Calculated properties

r²SCAN+D3(BJ) gives the (11-20) surface of ZnSiN2 [P3m1] (13.8 Å film) a valence band maximum below the vacuum level of 4.99 eV. DFT-PBEsol gives Pd3PtGeSi3 [Pm] a DOS near EF (about ±0.4 eV) of 0.264 states/eV per atom and an E_mix (ref. Pt4GeSi3 and Pd4GeSi3, both Pm) of -7.356 meV per atom.